DFT results

| formula | symmetry | case | functional | average volume per atom [Å³ per atom] |
|---|---|---|---|---|
| In₂Al₂N₃P | Cm | +1% uniaxial strain along [001] | DFT (LDA) | 14.8 |
| KIn₂TaSe₄ | I4̄2m | - | N12 | 30.5 |